Computed values

r²SCAN, against HSE06's band edges gives Si substituting for N (Si(N)) in Zr₂ON₂ in C2/m a donor ionization energy of 0.50 eV, an acceptor ionisation energy (E_A − E_V) of 2.41 eV and a deepest defect level measured from the nearest band edge of 0.50 eV.